PBEsol+DMFT gives the (110) facet of Ti-In compound Ti3In (Fm-3m, no. 225) (6.9 Å slab) a largest lasting moment of a d shell in the paramagnet of 1.122 μB, a largest instantaneous moment of a d shell of 1.935 μB and a mass enhancement of the quasiparticles of 1.751.
DFT (PBEsol) predicts that neutral V_Pt (site 3 of 3) in Co-Pt compound Co3Pt5 (Cmmm, no. 65) (32-site supercell, μ_Co at the Co-rich limit) has a formation energy of 1.83 eV.
PBEsol+D3(BJ)-ATM predicts that Si8C7Ge (Pmm2, no. 25) has a density of states within about 0.4 eV of the Fermi level of 0.075 states/eV per atom.
DFT (PBEsol) predicts that Pt_Pd in Pd-Ni-Cu compound PdNi4Cu3 (P2/c, no. 13) (1 of 4 replaced) has a density of states within about 0.4 eV of the Fermi level of 1.234 states/eV per atom, a net spin moment of the cell of 7.649 μB and a largest spin moment on one atom of 0.485 μB.
MS0 gives the (0001) facet of Ta-Mo compound Ta4Mo (R-3m, no. 166) (14.1 Å slab) a surface energy of 3.42 J/m².
r2SCAN meta-GGA gives neutral In_i in Ir-In compound Ir3In7 (Im-3m, no. 229) (simulation box of 40 atoms) (remark: doubtful) a net spin moment of the cell of 0.500 μB and a largest spin moment on one atom of 0.061 μB.
r²SCAN+SOC gives the (110) facet of Mg-Au-In compound MgAuIn (F-43m, no. 216) (9.1 Å slab) a work function of 4.14 eV.
DFT (PBEsol) predicts that a film with its surfaces parallel to the (100) planes of Zr-Ti-Ag compound ZrTiAg (thickness ≈ 9 Å, Li substituted for the outermost Ag) has a magnetic moment of 0.16 μB per atom.